Within HSE06 hybrid DFT, tetragonal Na2HgSnSe4 in I-42m is found to have an enthalpy of formation of -0.71 eV/atom.
Within r2SCAN meta-GGA, tetragonal Ag8Al in I4/mmm is found to have a cell volume per atom of 17.0 A^3/atom.
cubic PtAg in Fd-3m was studied in r2SCAN meta-GGA, where its cell volume per atom equals 16.0 A^3/atom.
Within HSE06 hybrid DFT, LaGa2 in P6/mmm (+2% uniaxial strain along [1-100], other dimensions held) is found to have a DOS within ~0.2 eV of E_F of 0.397 states/eV per atom, a mean magnitude of the group velocity on the Fermi surface of 6.238 10⁵ m/s, an elastic strain energy of 4.971 meV/atom and a tension-positive uniaxial stress of 3.244 GPa.
Within DFT (PBEsol), rhombohedral Ba3La3LuO9 in R3 is found to have a theoretical E_gap of 2.97 eV.
tetragonal AuCuPS4 in I-4 was studied in HSE06 hybrid DFT, where its DOS within ~0.2 eV of E_F equals 0.413 states/eV per atom.
YTeF in P63/mmc was studied in r2SCAN meta-GGA, where its orientationally averaged effective hole mass (harmonic average) equals 0.317 m_e.
monoclinic CsK2TlCl4 in P2/m (+1% biaxial strain parallel to (010)) was studied in HSE06 hybrid DFT, where its theoretical smallest direct gap equals 5.021 eV and its median of the energy distribution of optical transitions equals 10.00 eV.
Within r²SCAN+D3(BJ), tetragonal PCl5 in P4/nmm is found to have an orientationally averaged effective hole mass (harmonic average) of 1.919 m_e.
Within HSE06 hybrid DFT, tetragonal PbZnSTe in I-4m2 is found to have a theoretical smallest direct gap of 1.301 eV and an orientationally averaged effective hole mass (harmonic average) of 0.287 m_e.
Within r2SCAN meta-GGA, CrPt6Cu in P4/mmm (P4/mmm order with 67% unlike pairs) is found to have a DOS within ~0.4 eV of E_F of 0.983 states/eV per atom, a spin polarisation near the Fermi level of 26.91 % and a highest spin magnetic moment among all atomic sites of 2.781 μ_B.
tetragonal Co2CuAl3 in P4/mmm was studied in AM05, where its theoretical E_gap equals 0.00 eV.